With r2SCAN, we obtain for La3CuSiSe7 (space group P63, hexagonal) a Fröhlich α for holes of 1.7 and an electron polaron coupling constant α of 1.4.

With r2SCAN, we obtain for post-perovskite CaSnO3 a Fröhlich α for holes of 5.5 and an electron polaron coupling constant α of 1.5.

With r2SCAN, we obtain for Na2TiI6 (space group P21/c, monoclinic) a Fröhlich α for holes of 2.2 and an electron polaron coupling constant α of 2.7.

With r2SCAN, we obtain for 3R-AgGaO2 a Fröhlich α for holes of 1.5 and an electron polaron coupling constant α of 0.75.

With r2SCAN, we obtain for Zr2O(PO4)2 (space group Cmce) a Fröhlich α for holes of 5.9 and an electron polaron coupling constant α of 4.7.